Simulation summary

1. YAl2 [Fd-3m], neutral O interstitial, 48-atom cell: r²SCAN maximum atomic displacement in the host lattice 0.181 Å
2. intermetallic Be5Zr [P6/mmm, hexagonal], neutral B interstitial defect (B_{i}), 54-atom supercell: r²SCAN maximum atomic displacement in the host lattice 0.720 Å
3. TiSi3O8 [P2/m], neutral O interstitial, 48-atom cell: GGA-PBEsol maximum atomic displacement in the host lattice 0.868 Å
4. niobium phosphide NbP [I4_1md, tetragonal], neutral native Nb interstitial (Nb_{i}), 36-atom supercell: GGA-PBE maximum atomic displacement in the host lattice 2.108 Å
5. AlSi2TaO8 [I-4m2, tetragonal], neutral native O interstitial (O_{i}), 24-atom supercell: LDA maximum atomic displacement in the host lattice 0.498 Å
6. 2H-WTe2, neutral native Te interstitial (Te_{i}), 24-atom supercell: rev-vdW-DF2 maximum atomic displacement in the host lattice 0.425 Å
7. ordered MoS0.25Se1.75 [Pm, monoclinic], neutral H interstitial defect (H_{i}), 24-atom supercell: r2SCAN+D3(BJ) maximum atomic displacement in the host lattice 0.055 Å
8. Ge7C [P-43m, cubic], neutral native C interstitial (C_{i}), 32-atom supercell: GGA-PBE maximum atomic displacement in the host lattice 0.661 Å
9. scandium indium aluminum nitride Sc3InAl2N6 [P4mm, tetragonal], neutral native N interstitial (N_{i}), 48-atom supercell: GGA-PBE maximum atomic displacement in the host lattice 0.263 Å
10. phenacite-type Ge3N4, neutral O interstitial defect (O_{i}), 28-atom supercell: GGA-PBEsol maximum atomic displacement in the host lattice 0.434 Å
11. lead scandium niobium oxide Pb2ScNbO6 [Amm2, orthorhombic], neutral Cu interstitial defect (Cu_{i}), 30-atom supercell: GGA-PBEsol maximum atomic displacement in the host lattice 0.799 Å
12. A15 Zr3Au [Pm-3n], neutral C interstitial, 32-atom cell: GGA-PBE maximum atomic displacement in the host lattice 0.400 Å
13. wurtzite MgTe, neutral Cu interstitial defect (Cu_{i}), 36-atom supercell at -0.75% (0001) epitaxial strain: GGA-PBE maximum atomic displacement in the host lattice 0.065 Å
14. WN [P3m1], neutral B interstitial, under +1% of biaxial strain in the (0001) plane, 36-atom cell: GGA-PBEsol maximum atomic displacement in the host lattice 0.759 Å
15. intermetallic BiPd [P6_3/mmc, hexagonal], neutral H interstitial defect (H_{i}), 32-atom supercell: GGA-PBEsol maximum atomic displacement in the host lattice 0.172 Å
16. niobium carbide NbC [F-43m, cubic], neutral H interstitial defect (H_{i}), 32-atom supercell: GGA-PBEsol maximum atomic displacement in the host lattice 0.073 Å
17. indium telluride InTe [I4/mcm, tetragonal], neutral In-on-Te antisite (In_{Te}), 32-atom supercell: GGA-PBEsol maximum atomic displacement in the host lattice 0.259 Å
18. lead germanide PbGe7 [P3m1, trigonal], neutral native Ge interstitial (Ge_{i}), 32-atom supercell: GGA-PBE (remark: doubtful: the result may have an error that comes from the set-up or the analysis) maximum atomic displacement in the host lattice 3.967 Å
19. ordered HfTa1.5Nb0.5N3 [P-6m2, hexagonal], neutral B interstitial defect (B_{i}), 48-atom supercell: GGA-PBEsol maximum atomic displacement in the host lattice 1.546 Å
20. ZrSi2N4 [Pm, monoclinic], neutral native Si interstitial (Si_{i}), 28-atom supercell: GGA-PBE maximum atomic displacement in the host lattice 1.672 Å
21. AlB2-type YB2, neutral native B interstitial (B_{i}), 36-atom supercell at -1% (0001) epitaxial strain: GGA-PBE maximum atomic displacement in the host lattice 0.900 Å
22. La3AgGeS7 [P63], neutral Ag-on-S antisite (site 2 of 3), 24-atom cell: GGA-PBE maximum atomic displacement in the host lattice 0.262 Å
23. Cs3BiSbBr9 [P3m1, trigonal], neutral native Cs interstitial (Cs_{i}), 28-atom supercell: GGA-PBE maximum atomic displacement in the host lattice 1.450 Å
24. WC-type NbN, neutral C interstitial defect (C_{i}), 36-atom supercell: GGA-PBEsol maximum atomic displacement in the host lattice 0.811 Å